DFT results

formula, case, functional, remark, defect level (0/-1) above EV of a-HfO2 [eV]
"near-interfacial V_O defect with one N atom added, a-HfO2 on a-SiO2", distance from interface 1 into the amorphous HfO2: 1.2 Å, HISS, one site in one model; a metastable level in HSE06; the same calculation in HSE06 missed its lab check, 2.62